Simulation summary

When the reaction Ni(EtCp)2* → Ni(cyclo[C(CHCH3)CHCHCHCH])(EtCp)* + H* on Al/Ni-terminated NiAl(110) is calculated with RPBE//rev-vdW-DF2 (remark: the reactant is unbound in this method, so this means little), the reaction barrier measured from the adsorbed reactant is 1.22 eV.